First-principles data

When SrCd3O4 (No. 44) is calculated with DFT-r2SCAN, the κL along a at 300 K (BTE, r2SCAN) is 3.86 W/(m K), the component of the lattice thermal conductivity tensor along b at 300 K (DFT-r2SCAN, BTE) is 8.39 W/(m K), the lattice contribution to the c-axis thermal conductivity at 300 K from Boltzmann transport theory at the r2SCAN level is 3.43 W/(m K), the thermal-conductivity-weighted median phonon mean free path at 300 K from r2SCAN BTE calculations is 33.5 nm, the isotope-pure κph at T = 300 K, averaged over directions (BTE, r2SCAN) is 5.26 W/(m K) and the 4ph scattering rate Γ_4ph normalised by the total rate for heat-carrying modes at 300 K (BTE with r2SCAN force constants) is 13.5 %.
When Ba5Sb4 (No. 64) is calculated with DFT-HSE06, the theoretical direct gap Eg^dir is 1.12 eV.
When NiV2O6 (P-1) is calculated with r2SCAN+U, the formation energy from the elements is -2.11 eV per atom.
We ran DFT-r2SCAN on the (01-1) surface of Ni7PdGe8 (P-1) (no spin) and found that its E_surf is 1.39 J m-2.